According to G0W0 from r2SCAN + r2SCAN relaxation energies, Ti on Al's site in Al8SbAs7 [F-43m] (an ordered alloy, on the 16e site with 4 As neighbours at a mean 2.48 Å) (remark: less sure for a partly filled d or f shell; not converged with the cell's size; not checked against measurements) has a transition level above valence band (+1/0) of 0.92 eV. According to HISS, Zr on Si's site next to Zr on Si's site in α-quartz SiO2 [P3221] (net spin 0 μB at charge 0 and 1 μB at charge -1, in a metastable form at charge 0) (remark: the same atoms are lower as another defect; the pair isn't bound at some charges; this method missed its lab check) has a transition level above valence band (0/-1) of 7.66 eV and a transition level below conduction band (0/-1) of 1.31 eV. At the HSE06 level, a vanadium-for-Al substitution in AlN (net spin 1 μB at charge +1 and 2 μB at charge 0) shows a transition level above valence band (+1/0) of 2.30 eV and a transition level below conduction band (+1/0) of 3.29 eV. According to HISS, C on O's site next to La on Hf's site in monoclinic HfO2 [P21/c] (on the O site with 3 Hf neighbours at a mean 2.08 Å, net spin 0 μB at charge +3 and 1 μB at charge +2) (remark: it has rearranged away from the named sites; this method missed its lab check) has a transition level above valence band (+3/+2) of 3.57 eV and a transition level below conduction band (+3/+2) of 3.01 eV. At the DD-r2SCAN level, interstitial In in zinc-blende InP [F-43m] (in its lowest form at each charge) shows a transition level above valence band (+3/+2) of 0.62 eV, a pressure coefficient of the transition level's height above the valence band (+3/+2) of -12 meV/GPa and a pressure coefficient of the transition level's depth below the conduction band (+3/+2) of 99 meV/GPa. According to r2SCAN with HSE06 band edges, Rh on In's site in InAlP2 [P-4m2] (remark: less sure for a partly filled d or f shell) has a transition level above valence band (+1/0) of 0.70 eV, a transition level below conduction band (+1/0) of 1.57 eV, a transition level above valence band (0/-1) of 1.27 eV, a transition level below conduction band (0/-1) of 1.00 eV, a transition level above valence band (-1/-2) of 1.88 eV and a transition level below conduction band (-1/-2) of 0.39 eV. At the DD-r2SCAN level, F on O's site next to Ga on Zr's site in monoclinic ZrO2 [P21/c] (in its lowest form at each charge) (remark: not checked against measurements) shows a transition level above valence band (0/-2) of 5.61 eV, a pressure coefficient of the transition level's height above the valence band (0/-2) of 51 meV/GPa and a pressure coefficient of the transition level's depth below the conduction band (0/-2) of -49 meV/GPa. At the DD-r2SCAN level, a Sc-for-Si substitution complexed with a C-on-Si antisite in 4H-SiC [P6_3mc] (in its lowest form at each charge) (remark: its two charges lie on unlike sites or axes; not checked against measurements) shows a transition level above valence band (+1/0) of 0.13 eV, a pressure coefficient of the transition level's height above the valence band (+1/0) of 29 meV/GPa and a pressure coefficient of the transition level's depth below the conduction band (+1/0) of -26 meV/GPa. At the r2SCAN+rVV10 with HSE06 band edges level, interstitial Pd in 3R-MoS2 [R3m] (remark: not converged with the cell's size; a lower state may be missing; less sure for a partly filled d or f shell; a charge may not be stable) shows a transition level above valence band (+1/0) of 0.02 eV and a transition level below conduction band (+1/0) of 1.40 eV. At the HSE06 level, Pt at a substitutional site complexed with As at a substitutional site in Si (in its lowest form at each charge) (remark: the spin is unsure) shows a transition level above valence band (0/-1) of 1.02 eV, a pressure coefficient of the transition level's height above the valence band (0/-1) of 0 meV/GPa and a pressure coefficient of the transition level's depth below the conduction band (0/-1) of -18 meV/GPa. According to HISS, an O monovacancy complexed with a N-for-O substitution in alpha-Al2O3 [R-3c] (net spin 1 μB at charge +2 and 0 μB at charge +1, in a metastable form at charge +1) (remark: this method missed its lab check) has a transition level above valence band (+2/+1) of 2.68 eV and a transition level below conduction band (+2/+1) of 6.76 eV. At the HSE06 level, an Ag-for-Ge substitution in α-quartz GeO2 [P3_121] (remark: not converged with the cell's size; less sure for a partly filled d or f shell; the host's gap may be too narrow) shows a transition level above valence band (+3/+2) of 1.29 eV, a transition level below conduction band (+3/+2) of 4.29 eV, a transition level above valence band (+2/+1) of 2.18 eV and a transition level below conduction band (+2/+1) of 3.40 eV.